Calculated properties

crystal, system, method, remark, local spin population from Voronoi analysis [electrons]
rutile (TiO2), "Ta_Ti defect, charge 0, spin 1/2, about C2v symmetry, nucleus: Ti with 6 O at 1.86 to 2.03 Å, 2.86 Å from the atom with the most spin, the lower in isotropic coupling's size of 2 such", r2SCAN on HSE06 geometries, the defect's images may have set the spin's place, 0.105